Simulation summary

rhombohedral Al4In4As3PSb4 (space group R3m, No. 160) by r2SCAN (remark: doubtful: it includes the strain energy of another functional's geometry) -> mixing energy relative to InAlAsSb and InAlPSb in the R3m structure 1.056 meV atom⁻¹